Computed values

Formula	Space group	Case	Method	Result
Sc2SbSe(11-20) slab	#187	9.8 Å thick film	rev-vdW-DF2	density of electronic states g(E) within roughly 0.2 eV on either side of the Fermi level 0.534 states/eV per atom
PtNi3	P63/mmc	Li substituting for Ni, 1 in 18	PBEsol+DMFT	maximum long-time d-shell magnetic moment in the paramagnetic phase 0.348 μB; highest instantaneous on-site magnetic moment of the d electrons 1.056 μB